a-HfO₂/a-InGaZn₄O₇ stack, Hf atom (bonded to 5 O at 2.03 to 2.22 Å and 1 N at 2.34 Å; bonded to the added N; 0.4 Å into the amorphous HfO2 from the interface) at an O vacancy with added N (charge +1; 0.2 Å into the amorphous HfO2 from the interface) in a stack by HSE06 (remark: one small model of the interface) → IAO-derived net atomic charge q(Hf) in the ground state 1.46 e